Computed values

- silicon, complex formed by an interstitial N atom and a Sb substitutional, overall spin moment 0 μB when the defect charge is +2, 1 μB when it is +1: HISS (remark: other motions may carry the capture; such barriers missed their lab check, and real ones can be far lower) Marcus capture barrier (electron capture at charge +2) 1.48 eV
- hydroxylated beta-Ga2O3 (010) surface with 5.8 terminal and 5.8 bridging OH groups per square nanometre, reaction O-ZnEt* + H2O → O-Zn(OH)* + C2H6 (co-reactant's ligand exchange; following O-H* + ZnEt2 → O-ZnEt* + C2H6; the grafted Zn is bonded to one O and two OH of the surface), surface cell area 1.37 nm²: transition-state theory on r2SCAN+rVV10 (remark: this method missed its lab check on barriers; the barrier may be largely the molecule's release from another site) log10 of the rate of crossing the barrier in s⁻¹ (from the gas at 1 Torr, per free site, 300 °C) 4.6, log10 of the rate of crossing the barrier in s⁻¹ (from the gas at 1 Torr, per free site, 400 °C) 4.1, log10 of the rate constant of crossing the barrier in s⁻¹ (from the adsorbed state, 100 °C) 6.6, log10 of the rate constant of crossing the barrier in s⁻¹ (from the adsorbed state, 200 °C) 7.9, log10 of the rate constant of crossing the barrier in s⁻¹ (from the adsorbed state, 300 °C) 8.7, log10 of the rate constant of crossing the barrier in s⁻¹ (from the adsorbed state, 400 °C) 9.3
- gas-phase reaction Al(CH3CH(CH3)O)(CH3)2 + cyclo[NHSiH2NHSiH2] → Al(NHSiH2NHSiH2CH3)(CH3CH(CH3)O)(CH3), second reactant: a molecular model of a silazane ring of two Si; surface modeled: silicon nitride: ωB97X-D3(BJ) (remark: the new group bends back onto the metal, which a surface may not allow; a structure keeps a stray imaginary mode) reaction entropy at 298 K and 1 bar -204.2 J/(mol K), zero-point contribution to the reaction enthalpy 12.3 kJ/mol
- diamond-structure Ge (Fd-3m) in which P replaces 1.56% of the atoms (N_P = 6.8×10²⁰ cm⁻³), neutral dopants in a periodic supercell, undoped r2SCAN lattice parameters, without SOC, CBM taken at L: HSE06 on r2SCAN geometries (remark: this method missed its lab check; the band edge that is followed isn't the host's outermost in this method) theoretical change in the band gap (undoped host with as many electrons in jellium) -0.028 eV
- adsorbed CH2CHCH2 on the Co/Si-terminated (100) surface of CoSi, 1.17 nm² surface supercell: rev-vdW-DF2 work function (6.8 per nm²) 4.26 eV, mean Bader charge per adsorbate (6.8 per nm²) -0.54 e
- an O vacancy near the interface of SiO2 on Si0.5Ge0.5(001) strained to Si, 0.7 Å into the amorphous SiO2 from interface 2, at a site bonded to 2 Si: HSE06 hybrid DFT (remark: one site in one model; one charge is only metastable; includes a wider rearrangement of the stack; the carrier is trapped on other atoms nearby; this method missed its lab check; includes rebonding) vertical level above valence band of Si0.5Ge0.5 (charge -1 to 0) 0.42 eV, relaxation energy after the vertical transition (charge -1 to 0) 1.71 eV, mass-weighted displacement ΔQ between the charge states (0/-1) 21.9 amu^½ Å
- OH-terminated amorphous HfO2 (6.7 OH nm⁻²), bis(ethylcyclopentadienyl)ruthenium adsorbed on a full inhibitor layer of (dimethylamino)trimethylsilane (bound by SiMe3(NMe2) + H* → SiC3H9* + C2H7N; 2.5 per nm²), less one molecule per cell,, 1.19 nm² surface unit cell: transition-state theory on optB88-vdW//r2SCAN+rVV10 (remark: not checked against measurements; one patch of a glass that a learned potential made; with estimated vibrations) Arrhenius activation energy of molecular desorption (250 °C) 1.20 eV, log10 of the rate constant of molecular desorption in s⁻¹ (150 °C) 3.9, log10 of the rate constant of molecular desorption in s⁻¹ (250 °C) 6.7, log10 of the rate constant of molecular desorption in s⁻¹ (350 °C) 8.5
- neutral Lu atom interacting with a neutral Au atom in vacuum, lowest-energy electronic solution found, classical scattering integral over the repulsive part of the pair potential, Au impact on Lu at rest, energy as E_lab: scalar-relativistic r2SCAN (remark: not checked against measurements) nuclear stopping cross section (at 213 eV) 565 eV Å², nuclear stopping cross section (at 638 eV) 1140 eV Å², nuclear stopping cross section (at 2126 eV) 2290 eV Å², nuclear stopping cross section (at 6377 eV) 4070 eV Å²
- gas-phase reaction Al(CH3)3 + SiH3NHSiH3 → Al(N(SiH3)2)(CH3)2 + CH4, second reactant: a molecular model of an imide bridge; surface modeled: silicon nitride: PBE0-D3(BJ)//ωB97X-D3(BJ) (remark: not checked against measurements) reaction enthalpy at 298 K -113.8 kJ/mol
- the reaction Rh(CH3)(PF3)2* + H* → Rh(PF3)2* + CH4* on Rh(111): rev-vdW-DF2 (remark: this method puts whole depositions too far uphill) reaction energy (each species adsorbed separately) -0.02 eV
- F out-diffusion at the Al/Sc-terminated Al3Sc(111) surface, 1.1 F/nm², most stable site at 2.15–4.3 Å depth → most stable site at depth ≤ 2.15 Å: r2SCAN+rVV10 on rescaled rev-vdW-DF2 geometries (remark: not checked against measurements) overall barrier (without zero-point energy) 0.11 eV
- the gas-phase reaction CrO2(OiPr)2 → CrO2(OiPr) + OiPr: ωB97M(2)//PBE0-D3(BJ) (remark: not checked against measurements) bond dissociation enthalpy at 298 K 360.4 kJ/mol
- diamond (100) surface, initially bare with (2×1) symmetric dimers, with 2.0 × 10¹⁴ H atoms/cm² adsorbed, removal of one surface atom as CH2(g), surface unit cell of 1.01 nm²: rev-vdW-DF2//r2SCAN+rVV10 (remark: not checked against measurements; an upper bound; its electronic state is in doubt; r2SCAN+rVV10's magnetism here may be an artefact) removal energy (at the easiest site found, with any ligands taken from the surface) 10.71 eV
- beta-hafnium(IV) fluoride: RPBE//rev-vdW-DF2 (remark: not checked against measurements; has imaginary modes) harmonic free energy of formation at 200 °C (from solid Hf and F2 gas at 1 bar) -3.218 eV/atom, harmonic free energy of formation at 300 °C (from solid Hf and F2 gas at 1 bar) -3.152 eV/atom, harmonic free energy of formation at 400 °C (from solid Hf and F2 gas at 1 bar) -3.087 eV/atom
- α-cristobalite SiO2(101) with 4.9 single silanols per nm², reaction O-SiMe2(NMe2)* + OH → O-SiMe(NMe2)(OH)* + Me (ligand's substitution by a radical; following O-H* + SiMe2(NMe2)2 → O-SiMe2(NMe2)* + HNMe2; the grafted Si is bonded to one O of the surface), 1.63 nm² cell: HSE06-D3(BJ)//r2SCAN+rVV10 (remark: not checked against measurements) reaction energy (from the separated reactants to the separated products) -1.81 eV
- bare Ru(0001) surface, reaction MoO2Cl2 → MoO2Cl* + Cl* at a full inhibitor layer of acetic acid (bound by AcOH → C2H3O2* + ½ H2; 7.6 per nm²), 10 Pa gas pressure, 1.57 nm² cell: transition-state theory on optB88-vdW//r2SCAN+rVV10 (remark: not checked against measurements; the inhibitors move aside, over an unknown barrier; with estimated vibrations) log10 of the reverse rate constant in s⁻¹ (400 °C) 8.0
- neutral Ta atom interacting with a neutral Bi atom in vacuum, energies in the center-of-mass system, collision at zero impact parameter, lowest state found: scalar-relativistic LDA (remark: not checked against measurements) distance of closest approach (at 300 eV) 1.033 Å, distance of closest approach (at 1000 eV) 0.784 Å, distance of closest approach (at 3000 eV) 0.592 Å
- AlCl3 on an AlN(0001) slab with NH2 on three out of four top Al atoms and NH3 on the others, molecular adsorption, coverage 1.00 nm⁻²: RPA@PBEsol//r2SCAN+rVV10 (remark: not checked against measurements; the slab has an unscreened polarization field; counts from the monomer, though the vapour can be largely dimers) adsorption energy (negative if bound) -2.17 eV
- elementary step Mo(OH)N* → MoON* + H* on β-Mo2N(001) (Mo/N termination): optB88-vdW//rev-vdW-DF2 (remark: this method puts whole depositions too far uphill) reaction energy (each species adsorbed separately) -0.23 eV
- glassy InGaZnO4, In atom (with a share of the trapped electrons; neighbours O at 2.03, 2.13, 2.44 and 2.56 Å; nearest metal In at 2.98 Å; 3.06 Å from the defect) at interstitial H (charge -1; as a hydroxyl; nearest metals Zn at 2.4 Å, Zn at 2.4 Å, Zn at 2.4 Å, Zn at 2.9 Å and Zn at 3.0 Å): HSE06 on r2SCAN geometries (remark: such values missed their lab check, which had only other elements; a learned potential made the glass; metals trap two of the electrons, and in HSE06 such forms are almost never as stable as charge +1; includes a lasting rearrangement of the glass; the sign means little, as η is near 1) quadrupole coupling C_Q of ¹¹⁵In -437 MHz, field-gradient asymmetry η 0.93
- bare Mo(110) surface, reaction [C4H9S]* + MoOF4 → F* + [C4H9S]MoOF3* at a full inhibitor layer of butanethiol (bound by BuSH → C4H9S* + ½ H2; 5.9 per nm²), 1.54 nm² surface unit cell: rev-vdW-DF2//r2SCAN+rVV10 (remark: not checked against measurements) reaction energy (from the separated reactants to the adsorbed products) -0.29 eV, reaction energy (from the separated reactants to the separated products) 1.85 eV
- gaseous ZrCpMe3, name: (cyclopentadienyl)trimethylzirconium: ωB97X-D3(BJ) shortest Zr-C distance (center to ligand) 2.230 Å, longest Zr-C distance (center to ligand) 2.509 Å, smallest C-Zr-C angle 106 degrees, largest C-Zr-C angle 107 degrees, smallest C-Zr-Cp angle 112 degrees, largest C-Zr-Cp angle 113 degrees
- gaseous TaI3, name: tantalum triiodide: ωB97M-V//ωB97X-D3(BJ) (remark: a ground state's spin is unsure) change in the cation's energy on relaxing from the neutral's geometry -0.12 eV, change in the anion's energy on relaxing from the neutral's geometry -0.23 eV
- amorphous In-Ga-Zn-O (In:Ga:Zn = 2:2:1), O atom (bonded to 2 In and 1 Ga; 3.80 Å from the defect) at interstitial H (charge -1; as H on metal; nearest metals Ga at 1.5 Å, Ga at 2.5 Å, In at 2.6 Å, In at 3.0 Å and In at 3.1 Å): r2SCAN meta-GGA (remark: not checked against measurements; a learned potential made the glass; usually not the lowest form at this charge; includes a lasting rearrangement of the glass; without the cell's charged background, about 0.2 eV higher per unit of positive charge; with the core hole its sign may differ) initial-state O 1s binding-energy shift (relative to its element's mean in the defect-free film) 0.28 eV, initial-state O 1s binding-energy shift (relative to the same atom without the defect) 0.00 eV
- gas-phase reaction InCl2(NHiPr) → InCl2(NH2) + propene: r2SCAN-D4//PBE0-D3(BJ) (remark: not checked against measurements) activation enthalpy at 298 K (one step) 231.9 kJ/mol
- HfSiO4/Si(001), model's only Si atom bonded to five O in the amorphous HfSiO4 in a stack: PBEsol on HSE06 geometries (remark: atoms' shifts narrowly missed their lab check; one small model of the interface; the frozen core made Si's shifts 12% too large in test molecules; includes this model's interface dipole) initial-state Si 2p binding-energy shift (relative to the mean line inside the Si) 1.66 eV
- (0001)-oriented β-Si3N4 surface exposing 6.0 Si-H sites/nm² and 6.0 NH sites/nm², reaction N-H* + HfCl4 → N-HfCl3* + HCl, 1.50 nm² surface unit cell: rev-vdW-DF2//r2SCAN+rVV10 (remark: not checked against measurements; the gaseous product is hardly bound there) reaction energy (from the separated reactants to the adsorbed products) 0.86 eV
- polar orthorhombic (Pca21) Hf0.5Zr0.5O2 with Ti on 12.5% of the cation sites, stress-free, one quasi-random Hf14Zr14Ti4O64 cell, uniform polarization reversal with the polar and spacer layers swapping roles: r2SCAN+rVV10 (remark: this method missed its lab check; another path to the same state is lower; real films switch at far lower fields) intrinsic coercive field from the path's steepest slope (forward) 10.2 MV/cm, intrinsic coercive field from the path's steepest slope (backward) 10.3 MV/cm
- CHCCH adsorbed on the Al-terminated RuAl(100) surface: r2SCAN+rVV10//rev-vdW-DF2 (remark: the same calculation in rev-vdW-DF2 missed its lab check) formation energy (against CH4(g) and H2(g)) 4.88 eV
- neutral Hg atom interacting with a second neutral Hg atom in vacuum, state: lowest found, energy reference: free atoms: scalar-relativistic ωB97M-V (remark: not checked against measurements) interaction energy (1 Å apart) 397.0 eV, interaction energy (1.1 Å apart) 258.0 eV, interaction energy (1.2 Å apart) 169.2 eV, interaction energy (1.3 Å apart) 112.7 eV, interaction energy (1.4 Å apart) 75.93 eV, interaction energy (1.5 Å apart) 50.77 eV
- fluorinated (111) surface of cubic bixbyite Y2O3, 3.1 F atoms/nm², reaction YCl2* + F* → Y vacancy + YFCl2(g) at a top Y atom (originally bonded to 3 O and 3 F), surface unit cell of 1.94 nm²: r2SCAN+rVV10 (remark: not checked against measurements; a state may be metastable) desorption energy of the etch product 8.72 eV
- interstitial H near the interface of amorphous Al2O3 on amorphous InGa3Zn2O8, 2.6 Å into the amorphous Al2O3 from interface 1, bonded to 1 O at charge +1, bonded to 1 Al at charge -1: TASK (remark: one site in one model; the same calculation in HSE06 missed its lab check) effective correlation energy U (charge 0) -3.89 eV